Ir2InPb (P4/mmm) (on the lattice of Ir2InGa) was studied in DFT-r2SCAN (remark: without LO-TO splitting), where its highest Γ-point phonon frequency equals 236 cm^-1.

MoVN₂ (P6̄, hexagonal) was studied in LDA (VWN), where its electronic DOS in a window of about ±0.4 eV centered on the Fermi energy equals 0.453 states/eV per atom.

SbAsS2F2 (Pmn21) was studied in DFT (LDA) (remark: doubtful: it includes the strain energy of another functional's geometry), where its formation enthalpy equals -1.2 eV atom⁻¹.

Mg₃Te₂Se (Immm, orthorhombic) was studied in DFT-PBEsol, where its incompressibility equals 54 GPa.

Within DFT-PBEsol, Ga4AlP4Sb (Imm2) (remark: doubtful) is found to have an electron band mass of 0.31 mₑ.

Within BEEF-vdW, NaAgTiF₆ (P312, trigonal) is found to have a formation enthalpy of -2.9 eV atom⁻¹.

Within DFT-r2SCAN, Sr2Al2Si2P3N3 (P1) is found to have a crystallographic density Dx of 3.438 g cm⁻³, a mean nearest-neighbor separation of 2.078 Å, a lattice parameter along the a axis of 5.608 Å, a lattice parameter b of 6.249 Å, a unit-cell edge length c of 6.359 Å and an average distance from N to its 2 nearest neighbors of 1.820 Å.

Within DFT (LDA), In₃GaTe₂SeS (Cm, monoclinic) is found to have a mh* (harmonic average over directions) of 0.158 mₑ.

GaIn₄As₃P₂ (R3m, rhombohedral) (pressure: 3 GPa) was studied in SG4 (remark: without LO-TO splitting), where its highest Γ-point phonon frequency equals 337 cm^-1.

ordered Mg₀.₅Zn₀.₅O (R3m, rhombohedral) (under biaxial strain of +3.6% in the (101̄0) plane, other dimensions fixed) was studied in G0W0+BSE, where its index of refraction n at a wavelength of 589 nm accounting for electron-hole attraction equals 2.025.

Within r²SCAN+rVV10, 2H-CdI2 (P-3m1) (remark: without LO-TO splitting) is found to have a highest Γ-point phonon frequency of 135 cm^-1.

Within DFT-PBEsol, AgCu₂SbTe₄ (I4̄2m, tetragonal) (biaxially strained by +0.75% in the (110) plane) is found to have an electronic DOS in a window of about ±0.2 eV centered on the Fermi energy of 0.292 states/eV per atom, an energy difference ΔE with respect to the unstrained lattice of 0.845 meV/atom and a ⟨σ∥⟩ (tension positive) of 0.610 GPa.

In experiments on NbGe2 (P6222), the formation enthalpy is -20.8 kcal/mol (298 K). NbGe₂ (Fddd, orthorhombic) was studied in SOGGA, where its formation enthalpy equals -0.5 eV atom⁻¹.

Bi₃GaSe₆ (R3m, rhombohedral) was studied in PET-OMAD-S+D3(BJ) (machine-learned potential) (remark: without LO-TO splitting), where its highest Γ-point phonon frequency equals 206 cm^-1.

NaIBr₂ (P6₃/mmc, hexagonal) was studied in DFT-PBEsol, where its cell volume per atom equals 37 Å^3/atom.

GeSi5C6 (P-4m2) (on the lattice of SnSi5C6) was studied in DFT-r2SCAN, where its mean nearest-neighbor separation equals 1.929 Å and its average Ge-site bond length (4 nearest neighbors) equals 1.989 Å.